According to DD-r²SCAN, interstitial Rh in monoclinic HfO2 (P21/c) (net spin 1 μB at charge +4 and 0 μB at charge +3) (remark: an unsure charge correction; the host itself traps this carrier about as well) has a transition level above valence band (+4/+3) of 0.58 eV and a transition level below conduction band (+4/+3) of 6.00 eV.